{"compound": "Ca₃RhIn₃Ge₂(10-10) surface", "space_group": "#189", "system": "6.3 Å thick", "method": "DFT (PBEsol)", "work function φ [eV]": 3.55}
{"compound": "Pt₆Ni₅Al(100) surface", "space_group": "#12", "system": "19.4 Å thick", "method": "HSE12", "remark": "doubtful", "work function φ [eV]": 4.70}
{"compound": "AuAg4", "system": "(110) film, about 9 Å thick ({210} on the underlying cubic axes), with Pd for the outermost Ag", "method": "HSE06 hybrid DFT", "work function φ [eV]": 4.36}
{"compound": "Pt4CuAl3", "space_group": "Fmmm", "system": "(100) surface, 5.9 Å film", "method": "r2SCAN meta-GGA", "work function φ [eV]": 4.81}
{"compound": "Mg₂Ag₂In", "system": "film, in (100) orientation,, thickness: approx. 8 Å, indexing: ordered cell, substitution: Au for outermost Ag", "method": "HISS", "work function φ [eV]": 3.96}
{"compound": "HfZrCSi", "system": "film, in (110) orientation,, film thickness ~12 Å, plane indexed on the ordered lattice", "method": "MS-B86bl", "work function φ [eV]": 4.43}
{"compound": "ScPtNiSn(110) surface", "space_group": "#216", "system": "6.8 Å thick", "method": "DFT (PBEsol)", "work function φ [eV]": 4.04}
{"compound": "HfIrSn(110) surface", "space_group": "#216", "system": "4.5 Å thick", "method": "mBEEF", "work function φ [eV]": 4.42}
{"compound": "GeSeTe", "space_group": "P3m1", "system": "sheet, 2 layers", "method": "r2SCAN+rVV10", "remark": "doubtful", "work function φ [eV]": 5.35}
{"compound": "Pt₆Ag₅(100) surface", "space_group": "#12", "system": "7.4 Å thick", "method": "r2SCAN+SOC", "work function φ [eV]": 5.26}
{"compound": "LaPtGeSi(110) surface", "space_group": "#11", "system": "9.0 Å thick", "method": "HSE06 hybrid DFT", "work function φ [eV]": 3.62}
{"compound": "Au₂SnBi", "system": "film, in (001) orientation,, ~8 Å slab cut parallel to the {10-10} planes of the hexagonal parent structure", "method": "HSE06 hybrid DFT", "work function φ [eV]": 4.44}